Compound; Symmetry; System; Theory; Remark; Result
diamond cubic Si; Fd-3m; interstitial Nb, net spin 3 μB at charge +2 and 2 μB at charge +1; DD-r2SCAN; such barriers missed their lab check, and real ones can be far lower; "classical capture barrier from the configuration-coordinate curves (hole capture at charge +1) 0.06 eV; Marcus capture barrier (hole capture at charge +1) 0.06 eV"
monoclinic HfO₂; P2₁/c; O self-interstitial, total magnetic moment 0 μB for q = 0 and 1 μB for q = -1; DD-r2SCAN; "a lower electronic state was found; one charge is never the lowest (negative U); one vibration describes it poorly; the host also self-traps holes; such barriers missed their lab check, and real ones can be far lower"; classical capture barrier from the configuration-coordinate curves (hole capture at charge -1) 0.01 eV
zinc-blende SiGe; F4̄3m; Ge self-interstitial, chemically ordered alloy, total spin moment of 1 μ_B in the +1 charge state and 0 μ_B in the 0 charge state, with the +1 state in a metastable geometry; HSE06 hybrid DFT; "one charge is never the lowest (negative U); the same atoms are lower as another defect; one vibration describes it poorly; from an extrapolated curve; such barriers missed their lab check, and real ones can be far lower"; classical capture barrier from the configuration-coordinate curves (electron capture at charge +1) 0.42 eV
beta-Si₃N₄; -; Ag interstitial, total magnetic moment 1 μB for q = -2 and 0 μB for q = -3; HSE06 hybrid DFT; "one charge is never the lowest (negative U); such barriers missed their lab check, and real ones can be far lower"; "classical capture barrier from the configuration-coordinate curves (electron capture at charge -2) 0.02 eV; Marcus capture barrier (electron capture at charge -2) 0.02 eV"
monoclinic ZrO2; P21/c; Si on Zr's site, net spin 0 μB at charge 0 and 1 μB at charge -1, in a metastable form at charge 0; HSE06 hybrid DFT; "from an extrapolated curve; such barriers missed their lab check, and real ones can be far lower"; "classical capture barrier from the configuration-coordinate curves (electron capture at charge 0) 0.25 eV; Marcus capture barrier (electron capture at charge 0) 0.15 eV"
wurtzite AlN; P6₃mc; Ca dopant on an Al site, total magnetic moment 2 μB for q = +1 and 1 μB for q = 0; DD-r2SCAN; "from an extrapolated curve; such barriers missed their lab check, and real ones can be far lower"; classical capture barrier from the configuration-coordinate curves (hole capture at charge 0) 0.01 eV
alpha-quartz SiO₂; -; Se dopant on an O site, total magnetic moment 1 μB for q = +1 and 0 μB for q = 0; DD-r2SCAN; such barriers missed their lab check, and real ones can be far lower; "classical capture barrier from the configuration-coordinate curves (hole capture at charge 0) 1.87 eV; Marcus capture barrier (hole capture at charge 0) 1.65 eV"
β-Ga₂O₃; -; N dopant on an O site, O site with 3 Ga ligands, mean bond length 1.91 Å, net spin moment 1 μB when the charge is +4 and 0 μB when it is +3; HSE06 hybrid DFT; "it has rearranged away from the named sites; the same atoms are lower as another defect; one charge is never the lowest (negative U); the spin is unsure; such barriers missed their lab check, and real ones can be far lower"; "classical capture barrier from the configuration-coordinate curves (electron capture at charge +4) 0.47 eV; Marcus capture barrier (electron capture at charge +4) 0.29 eV"
wurtzite ZnO; P6₃mc; Ag dopant on a Zn site, total magnetic moment 1 μB for q = 0 and 0 μB for q = -1; DD-r2SCAN; "from an extrapolated curve; such barriers missed their lab check, and real ones can be far lower"; classical capture barrier from the configuration-coordinate curves (hole capture at charge -1) 0.24 eV
4H-SiC; -; Co interstitial, spin state with total moment 2 μB for defect charge +1 and 1 μB for defect charge 0, metastable form of the defect at charge 0; HISS; "one charge is never the lowest (negative U); a lower electronic state was found; one vibration describes it poorly; such barriers missed their lab check, and real ones can be far lower"; "classical capture barrier from the configuration-coordinate curves (electron capture at charge +1) 0.05 eV; Marcus capture barrier (electron capture at charge +1) 0.03 eV; Marcus capture barrier (hole capture at charge 0) 0.75 eV"
InGaZnO₄; P2/m; vacant Zn site, ordered cations, spin moment of 1 μB in the +1 charge state and 0 μB in the 0 charge state; DD-r2SCAN; "one charge is never the lowest (negative U); such barriers missed their lab check, and real ones can be far lower"; "classical capture barrier from the configuration-coordinate curves (electron capture at charge +1) 0.05 eV; Marcus capture barrier (electron capture at charge +1) 0.07 eV; Marcus capture barrier (hole capture at charge 0) 0.02 eV"
diamond-cubic Ge; -; substitutional Cr dopant, total magnetic moment 3 μB for q = -1 and 4 μB for q = -2; DD-r2SCAN; "the carrier changes its orbital on the way; one charge would lose its carrier to a band; this level is far from its measurements; from an extrapolated curve; such barriers missed their lab check, and real ones can be far lower"; "classical capture barrier from the configuration-coordinate curves (electron capture at charge -1) 0.08 eV; classical capture barrier from the configuration-coordinate curves (hole capture at charge -2) 1.02 eV"
HfZrO4; Pc; Ga on Hf's site, net spin 2 μB at charge +1 and 1 μB at charge 0, in a metastable form at charge 0; HSE06 hybrid DFT; "the same atoms are lower as another defect; the host also self-traps holes; from an extrapolated curve; such barriers missed their lab check, and real ones can be far lower"; "classical capture barrier from the configuration-coordinate curves (hole capture at charge 0) 0.06 eV; Marcus capture barrier (hole capture at charge 0) 0.06 eV"
alpha-GaN; -; Re dopant on a Ga site, total magnetic moment 2 μB for q = +2 and 1 μB for q = +1; DD-r2SCAN; "from an extrapolated curve; such barriers missed their lab check, and real ones can be far lower"; classical capture barrier from the configuration-coordinate curves (electron capture at charge +2) 0.36 eV
zircon-type HfSiO₄; -; Al dopant on a Si site, total magnetic moment 1 μB for q = 0 and 0 μB for q = -1; r2SCAN meta-GGA; "the same atoms are lower as another defect; from an extrapolated curve; such barriers missed their lab check, and real ones can be far lower"; "classical capture barrier from the configuration-coordinate curves (hole capture at charge -1) 0.04 eV; Marcus capture barrier (hole capture at charge -1) 0.04 eV"
hexagonal La2O3; P-3m1; Zr on La's site, net spin 1 μB at charge 0 and 0 μB at charge -1; HSE06 hybrid DFT; such barriers missed their lab check, and real ones can be far lower; "classical capture barrier from the configuration-coordinate curves (electron capture at charge 0) 0.02 eV; Marcus capture barrier (electron capture at charge 0) 0.03 eV"